[HSE] Zr4Te3Se in C2: calculated VBM–CBM gap = 0.00 eV
[HISS] ThSi2-type YSi2 in I41/amd, +1.5% uniaxial strain along [100]: calculated VBM–CBM gap = 0.00 eV [experimental value: unstrained YSi2 (phase not stated): band gap = 0 eV (metallic, no gap)]